First-principles data

Compound & Symmetry & Case & Method & Remark & Result \\
\hline
c-In$_{2}$O$_{3}$ & - & Mg–Sn defect pair ($\mathrm{Mg_{In}}$–$\mathrm{Sn_{In}}$), most stable geometry for each charge state & DD-r2SCAN & not checked against measurements & V$_{rel}$ (q = 0) -6.4 Å3; minimum dE_f/dε over defect orientations for biaxial tensile strain in the (001) plane, charge state 0 73 meV/%; maximum dE_f/dε over defect orientations for biaxial tensile strain in the (001) plane, charge state 0 75 meV/%; lowest slope of formation energy vs. tensile strain among defect orientations, uniaxial stress along [110], charge 0 10 meV/%; maximum ∂E$_{form}$/∂ε over orientations, uniaxial tension along [110] with lateral relaxation, charge state 0 41 meV/% \\
quartz (SiO$_{2}$) & No. 154 & C–Cu defect pair ($\mathrm{C_{O}}$–$\mathrm{Cu_{i}}$), most stable geometry for each charge state & r2SCAN & not checked against measurements & defect relaxation volume in charge state -1 at E$_{F}$ = E$_{VBM}$ 26.3 Å3; relaxation volume in charge state -1 with the Fermi level at the conduction band minimum 11.3 Å3; formation energy shift per percent of tensile biaxial (001) strain, q = -1, at E$_{F}$ = E$_{V}$ -96 meV/%; rate of change of the formation energy with uniaxial-stress tensile strain along [100], q = -1, Fermi energy at the valence band edge, lowest value over orientations -55 meV/%; formation energy change per unit tensile strain under [100] uniaxial stress, highest value over orientations, q = -1, E$_{F}$ at the valence band maximum -29 meV/% \\
GaN & - & F–Ge defect pair ($\mathrm{F_{N}}$–$\mathrm{Ge_{Ga}}$), most stable geometry for each charge state & DD-r2SCAN & the pair may not be bound; not checked against measurements & defect relaxation volume in charge state +3 at E$_{F}$ = E$_{VBM}$ 8.2 Å3; relaxation volume in charge state +3 with the Fermi level at the conduction band minimum 26.3 Å3; formation energy shift per percent of tensile biaxial (001) strain, q = +3, at E$_{F}$ = E$_{V}$ -260 meV/%; rate of change of the formation energy with uniaxial-stress tensile strain along [100], q = +3, Fermi energy at the valence band edge, lowest value over orientations -90 meV/%; formation energy change per unit tensile strain under [100] uniaxial stress, highest value over orientations, q = +3, E$_{F}$ at the valence band maximum -83 meV/% \\
GaP & - & Sn dopant on a P site ($\mathrm{Sn_{P}}$), most stable geometry for each charge state & DD-r2SCAN & not checked against measurements & defect relaxation volume in charge state -1 at E$_{F}$ = E$_{VBM}$ 15.3 Å3; relaxation volume in charge state -1 with the Fermi level at the conduction band minimum 18.2 Å3; formation energy shift per percent of tensile biaxial (001) strain, q = -1, at E$_{F}$ = E$_{V}$ -99 meV/%; slope of defect formation energy vs. tensile strain, uniaxial stress along [110], charge -1, Fermi level at the valence band edge -49 meV/% \\
monoclinic ZrO$_{2}$ & - & Co in an interstitial position ($\mathrm{Co_{i}}$), in the most stable geometry along its diffusion pathway & PBEsol & a rival form or path lies close; not checked against measurements & defect relaxation volume in charge state +3 at E$_{F}$ = E$_{VBM}$ 4.8 Å3; relaxation volume in charge state +3 with the Fermi level at the conduction band minimum 7.7 Å3 \\
monoclinic HfO$_{2}$ & - & Ca–Nb defect pair ($\mathrm{Ca_{Hf}}$–$\mathrm{Nb_{Hf}}$), most stable geometry for each charge state & r2SCAN & not checked against measurements & defect relaxation volume in charge state -1 at E$_{F}$ = E$_{VBM}$ 4.5 Å3; relaxation volume in charge state -1 with the Fermi level at the conduction band minimum 3.7 Å3; formation energy shift per percent of tensile biaxial (001) strain, q = -1, at E$_{F}$ = E$_{V}$ -123 meV/%; slope of defect formation energy vs. tensile strain, uniaxial stress along [100], charge -1, Fermi level at the valence band edge -73 meV/% \\
AlN & - & Hf–vacancy defect pair ($\mathrm{Hf_{Al}}$–$\mathrm{Vac_{N}}$), most stable geometry for each charge state & HSE06 & not checked against measurements & defect relaxation volume in charge state -1 at E$_{F}$ = E$_{VBM}$ 7.1 Å3; relaxation volume in charge state -1 with the Fermi level at the conduction band minimum 0.1 Å3; formation energy shift per percent of tensile biaxial (001) strain, q = -1, at E$_{F}$ = E$_{V}$ -229 meV/%; rate of change of the formation energy with uniaxial-stress tensile strain along [100], q = -1, Fermi energy at the valence band edge, lowest value over orientations -116 meV/%; formation energy change per unit tensile strain under [100] uniaxial stress, highest value over orientations, q = -1, E$_{F}$ at the valence band maximum -64 meV/% \\
cubic BAs & F-43m & As on B's site next to As on B's site, in its lowest form at each charge & DD-r2SCAN & not checked against measurements & defect relaxation volume in charge state +1 at E$_{F}$ = E$_{VBM}$ 34.0 Å3; relaxation volume in charge state +1 with the Fermi level at the conduction band minimum 33.0 Å3; lower bound over defect orientations of the formation energy change per unit tensile biaxial strain in the (001) plane, charge +1, Fermi level at VBM -531 meV/%; (dE_f/dε_∥)_max over orientations, (001) biaxial strain, tension positive, q = +1, E$_{F}$ = E$_{VBM}$ -358 meV/%; rate of change of the formation energy with uniaxial-stress tensile strain along [110], q = +1, Fermi energy at the valence band edge, lowest value over orientations -261 meV/%; formation energy change per unit tensile strain under [110] uniaxial stress, highest value over orientations, q = +1, E$_{F}$ at the valence band maximum -119 meV/% \\
ZnO & - & Se dopant on an O site ($\mathrm{Se_{O}}$), most stable geometry for each charge state & DD-r2SCAN & not checked against measurements & V$_{rel}$ (q = 0) 15.5 Å3; slope of the defect formation energy versus biaxial strain in the (001) plane (tensile positive) for charge state 0 -145 meV/%; strain derivative of the defect formation energy under uniaxial tension along [100], charge state 0 -40 meV/% \\
ZnTe & F-43m & vacancy of Zn next to interstitial H, in its lowest form at each charge & DD-r2SCAN & not checked against measurements & defect relaxation volume in charge state -1 at E$_{F}$ = E$_{VBM}$ -7.4 Å3; relaxation volume in charge state -1 with the Fermi level at the conduction band minimum -24.3 Å3; formation energy shift per percent of tensile biaxial (001) strain, q = -1, at E$_{F}$ = E$_{V}$ 21 meV/%; rate of change of the formation energy with uniaxial-stress tensile strain along [110], q = -1, Fermi energy at the valence band edge, lowest value over orientations 5 meV/%; formation energy change per unit tensile strain under [110] uniaxial stress, highest value over orientations, q = -1, E$_{F}$ at the valence band maximum 16 meV/% \\
4H-SiC & No. 186 & Ga–N defect pair ($\mathrm{Ga_{Si}}$–$\mathrm{N_{C}}$), most stable geometry for each charge state & r2SCAN & not checked against measurements & V$_{rel}$ (q = 0) 1.4 Å3; slope of the defect formation energy versus biaxial strain in the (001) plane (tensile positive) for charge state 0 -35 meV/%; strain derivative of the defect formation energy under uniaxial tension along [100], charge state 0 -14 meV/% \\
alpha-Al2O3 & R-3c & Cl on O's site next to Ga on Al's site, in its lowest form at each charge & HSE06 & not checked against measurements & defect relaxation volume in charge state +2 at E$_{F}$ = E$_{VBM}$ 16.8 Å3; relaxation volume in charge state +2 with the Fermi level at the conduction band minimum 33.3 Å3 \\